| formula | space group | method | result | experiment |
|---|---|---|---|---|
| tetragonal Ga1 Te2 Tl1 | I4/mcm, tetragonal | r2SCAN | C44 15.37 GPa; polycrystalline Poisson's ratio ν (Hill average) 0.257; polycrystalline longitudinal sound velocity 2.541 km/s; transverse elastic wave velocity in the polycrystal 1.452 km/s; Debye characteristic temperature from elastic data 151.7 K | Debye temperature = 155 K (TlSe type) |
| rhombohedral Bi2Se3 | R-3m | PET-MAD-S 1.6+D3(BJ) (machine-learned potential) | C44 19.64 GPa; polycrystalline Poisson's ratio ν (Hill average) 0.263 | - |